## Na2ZnPbSn4 (P1), temperature: 600, bands: hse06
Boltzmann transport with scattering in proportion to the density of states (r2SCAN's bands fitted to HSE06's, with spin-orbit coupling) results
undoped Seebeck coefficient at 600 K (scattering rate proportional to the DOS): -60 μV/K

## RuAl2 (I4/mmm, no. 139)
Boltzmann transport with scattering in proportion to the density of states (r2SCAN's bands fitted to HSE06's, with spin-orbit coupling) results
undoped Seebeck coefficient at 600 K (scattering rate proportional to the DOS): 415 μV/K
Seebeck coefficient at 600 K and an electron concentration of 10²⁰ cm⁻³ with a scattering rate proportional to the density of states: -244 μV/K
thermopower at p = 10²⁰ cm⁻³ and T = 600 K with a scattering rate proportional to the density of states: 87 μV/K

## Bi2Te3 (Fddd), temperature: 600, bands: hse06
Boltzmann transport with scattering in proportion to the density of states (r2SCAN's bands fitted to HSE06's, with spin-orbit coupling) results
undoped Seebeck coefficient at 600 K (scattering rate proportional to the DOS): -300 μV/K

## Cs2HgCdBr6 (Fm-3m, no. 225), temperature: 600, bands: hse06
Boltzmann transport with scattering in proportion to the density of states (r2SCAN's bands fitted to HSE06's, with spin-orbit coupling) results
undoped Seebeck coefficient at 600 K (scattering rate proportional to the DOS): -455 μV/K

## CsCuHfTe3 (P21/m, no. 11), temperature: 600, bands: hse06
Boltzmann transport with scattering in proportion to the density of states (r2SCAN's bands fitted to HSE06's, with spin-orbit coupling) results
undoped Seebeck coefficient at 600 K (scattering rate proportional to the DOS): 213 μV/K

## LiBaYCd3Sb4 (P21/m), temperature: 600, bands: hse06
Boltzmann transport with scattering in proportion to the density of states (r2SCAN's bands fitted to HSE06's, with spin-orbit coupling) results
undoped Seebeck coefficient at 600 K (scattering rate proportional to the DOS): 218 μV/K